Calculated properties

Q: What does SevenNet-l3i5+D3(BJ) (machine-learned potential) give for the point defect P_O (site 2 of 3) in TiSi₃O₈ (Immm) (substitution level 1/24)?
A: The substitution energy is 8.53 eV.

Q: What does MACE-MPA-0 (machine-learned potential) give for the point defect N_O (6-fold site) in hexagonal lanthana (P-3m1) (substitution level 1/18)?
A: The substitution energy is 4.66 eV.

Q: What does PET-OMat-S (machine-learned potential) give for the point defect Ta_Zr in rock salt zirconium monocarbide (substitution level 1/16)?
A: The substitution energy is 0.14 eV.

Q: What does AM05 give for the point defect Ca_Tl in ScTlS₂ (P6₃/mmc) (substitution level 1/8) (remark: doubtful: it includes the strain energy of another functional's geometry)?
A: The substitution energy is -1.90 eV.

Q: What does r²SCAN give for B substituting for C in SiC (I-4m2) (under +1% of biaxial strain in the (001) plane, 1 in 27) (remark: doubtful: it includes the strain energy of another functional's geometry)?
A: The substitution energy is 2.53 eV.

Q: What does MACE-MPA-0 (machine-learned potential) give for Cd substituting for Ga in GaAl3In2N6 (P3m1) (1 in 4)?
A: The substitution energy is 2.70 eV.

Task: estimate the GGA-PBEsol result for the point defect Sn_Sb in Al₂PSb (P-4m2) (substitution level 1/8) (remark: doubtful: it includes the strain energy of another functional's geometry).
Answer: substitution energy 1.19 eV

Q: What does r²SCAN give for B substituting for Si in PbSiGe2 (P-4m2) (1 in 8) (remark: doubtful: it includes the strain energy of another functional's geometry)?
A: The substitution energy is 1.06 eV.

Task: estimate the RPBE result for the point defect Mn_Cd in cadmium sulphide (Imm2) (biaxial ε∥ = -1% on (110), doping level 1/16).
Answer: substitution energy -0.20 eV

Q: What does GGA-PBE give for Ga substituting for Sn in Sn2PtSe6 (P-3m1) (1 in 8) (remark: doubtful: it includes the strain energy of another functional's geometry)?
A: The substitution energy is 0.00 eV.

Q: What does RPBE+D3 give for Sb substituting for P (next to 2 Al and 2 In) in InGaAlP3 (Imm2) (1 in 15) (remark: doubtful: it includes the strain energy of another functional's geometry)?
A: The substitution energy is 1.01 eV.

Task: estimate the GGA-PBE result for the point defect S_I in silver(I) iodide (I4/mmm) (biaxial ε∥ = -0.8% on (001), doping level 1/16) (remark: doubtful: it includes the strain energy of another functional's geometry).
Answer: substitution energy 0.99 eV

Task: estimate the PBE+D3(BJ) result for vanadium incorporated on the platinum sublattice in PtSSe (P-3m1) (substitution level 1/8).
Answer: substitution energy -0.53 eV

Q: What does r²SCAN give for the point defect Ba_Sr (next to 5 P and 1 Sn) in Sr₄Sn₂BiSbP₄ (Fmm2) (substitution level 1/8)?
A: The substitution energy is 0.04 eV.

Task: estimate the GGA-PBEsol result for the point defect Nb_Sn (site 2 of 2) in HgZn₂Sn₃P₆ (P-4m2) (substitution level 1/6) (remark: doubtful: it includes the strain energy of another functional's geometry).
Answer: substitution energy 0.53 eV

Task: estimate the vdW-DF-C09 result for the point defect Ga_Si (site 1 of 5) in GeSi₅C₅Sn (P3m1) (substitution level 1/20) (remark: doubtful: it includes the strain energy of another functional's geometry).
Answer: substitution energy 0.54 eV

Q: What does GGA-PBEsol give for the point defect N_C in Si₅C (I-4m2) (substitution level 1/5)?
A: The substitution energy is -0.64 eV.

Q: What does LDA give for Si substituting for Al in Ga3AlPAs3 (P1) (1 in 4) (remark: doubtful: it includes the strain energy of another functional's geometry)?
A: The substitution energy is 1.65 eV.

Task: estimate the PBE+D3(BJ) result for the point defect As_Te in Cd₂SeTe (P3m1) (substitution level 1/9) (remark: doubtful: it includes the strain energy of another functional's geometry).
Answer: substitution energy 1.35 eV

Q: What does PW91 give for the point defect Sr_Ba in BaScGeH (P-6m2) (substitution level 1/8) (remark: doubtful: it includes the strain energy of another functional's geometry)?
A: The substitution energy is 0.03 eV.

Q: What does PET-OMat-S (machine-learned potential) give for the point defect Li_Ge in MgGePb₂N₄ (I-4) (substitution level 1/4)?
A: The substitution energy is 1.09 eV.

Task: estimate the MACE-MPA-0 (machine-learned potential) result for the point defect Ta_Sn in SnSiGe₂ (P3m1) (substitution level 1/9).
Answer: substitution energy 2.17 eV

Task: estimate the r2SCAN+D3(BJ)-ATM result for the point defect Ge_As (site 2 of 2) in In₂Ga₅P₅As₂ (Cm) (substitution level 1/6) (remark: doubtful: it includes the strain energy of another functional's geometry).
Answer: substitution energy 1.48 eV

Task: estimate the MACE-MPA-0+D3(BJ) (machine-learned potential) result for Sc substituting for Mo (site 2 of 3) in WMo3S8 (Pmm2) (1 in 6).
Answer: substitution energy -0.21 eV

Task: estimate the PBE+D3(BJ) result for Sb substituting for Te (site 8 of 8) in WMo2SnTe8 (Pm) (1 in 16).
Answer: substitution energy 0.50 eV

Q: What does r²SCAN give for the point defect Zn_Al (next to 8 Al and 4 Nb) in TiNbAl₆ (P4/mmm) (substitution level 1/24)?
A: The substitution energy is 0.55 eV.

Q: What does LDA give for the point defect I_S (site 2 of 4) in GeSb₂S₄ (R3m) (substitution level 1/16)?
A: The substitution energy is 0.44 eV.

Task: estimate the r²SCAN result for the point defect F_O (3-fold site) in SnSiO₄ (Cmmm) (substitution level 1/16) (remark: doubtful: it includes the strain energy of another functional's geometry).
Answer: substitution energy 1.93 eV

Task: estimate the MACE-MPA-0+D3(BJ) (machine-learned potential) result for the point defect Cu_Zn (site 2 of 2) in MgZnO₂ (P3m1) (substitution level 1/8).
Answer: substitution energy 2.26 eV

Q: What does MACE-MPA-0 (machine-learned potential) give for Si substituting for N in InAlNSb (R3m) (1 in 7)?
A: The substitution energy is 0.72 eV.

Q: What does PET-OMat-S (machine-learned potential) give for the point defect Sn_B in B₂S₂Te (I4₁md) (substitution level 1/12)?
A: The substitution energy is 0.95 eV.

Q: What does r²SCAN give for Se substituting for Cl in monoclinic KO3Cl (P21/m) (1 in 8)?
A: The substitution energy is -1.48 eV.